At the optB88-vdW level, the neutral Vac_{Rh} defect in hexagonal Rh6In3B2Sn2 [P-62m] (26 atoms per supercell, pure elements as reference) (remark: doubtful: it includes the strain energy of another functional's geometry) shows an E_f of 1.5 eV.
At the r2SCAN+D3(BJ) level, the neutral Vac_{Rh} defect (next to 8 Rh and 4 Ru) in tetragonal RuRh5Pd2 [I4/mmm] (32 atoms per supercell, pure elements as reference) shows an E_f of 2.4 eV.
At the PBEsol level, rhombohedral SrNiCuSi [R3m] shows a bulk elastic modulus of 78 GPa.
According to PBEsol+DMFT, the Se_{N} defect in rhombohedral TiZrCN [R3m] (site fraction 1/7) has a largest persistent d-electron local moment in the paramagnet of 0.071 μ_B and a largest instantaneous d-electron local moment of 1.502 μ_B.
According to PET-OMat-S (machine-learned potential), the N_{C} defect (site 3 of 8) in monoclinic Ti3Si5C8 [Pm] (site fraction 1/16) has an energy of substitution of -2.7 eV.
At the mBEEF level, the Bi_{Ta} defect in tetragonal TiTaSn4 [I4/mcm] (site fraction 1/4) shows a mean density of states in a window of roughly ±0.4 eV centred on EF of 0.598 states/eV per atom.
According to r2SCAN, the Se_{P} defect in orthorhombic GaAl3PSb3 [Amm2] (site fraction 1/4) has an a of 4.287 Å, a b lattice parameter of 8.504 Å, a lattice parameter c of 11.94 Å, an average distance from the dopant site to its 4 nearest neighbors of 2.636 Å and a relative change in volume per atom of 1.280 %.
At the HSE06 level, the C_{O} defect in rutile PbO2 (site fraction 1/16) (remark: doubtful: it includes the strain energy of another functional's geometry) shows an energy of substitution of 6.9 eV.
At the r2SCAN+D3(BJ) level, triclinic V2SeS3N6Cl4 [P1] shows a volumetric mass density of 2.844 g cm⁻³, an average distance from each atom to its closest neighbor of 1.804 Å, an a of 5.642 Å, a b lattice parameter of 6.908 Å, a lattice parameter c of 7.740 Å and a mean S–neighbor distance (2 nearest neighbors) of 1.572 Å.
At the SG4 level, the tetragonal Tl2HgSiSe4 (100) surface [I-42m] (11.9-Å-thick slab) shows a VBM depth below vacuum of 5.2 eV.
According to HSE06, the Cl_{F} defect in orthorhombic RbH2OF [Pnma] (site fraction 1/8) has a calculated max. energy gap near EF of 6.755 eV and a calculated HOMO-LUMO gap of 6.755 eV.
At the r2SCAN+SOC level, Ba4Sn11Ge [Imm2] shows a mean density of states in a window of roughly ±0.4 eV centred on EF of 0.455 states/eV per atom.